[HSE06-D3(BJ)//r²SCAN+rVV10] α-cristobalite SiO2(101) with 4.9 single Si-OH groups per nm², reaction O-Mo(NtBu)2(NMe2)* + H2S → O-Mo(NtBu)2(SH)* + HNMe2 (co-reactant's ligand exchange; following O-H* + Mo(NtBu)2(NMe2)2 → O-Mo(NtBu)2(NMe2)* + HNMe2; the grafted Mo is bonded to one O of the surface), 1.63 nm² cell (remark: r2SCAN+rVV10 missed its lab check on barriers): activation barrier from an intermediate = 0.44 eV, ΔETS with reactants at infinite separation as reference = -0.18 eV, activation energy of the reverse reaction starting from an intermediate = 0.62 eV, overall barrier height, largest energy difference between any state and a later, higher one, counting desorption = 0.76 eV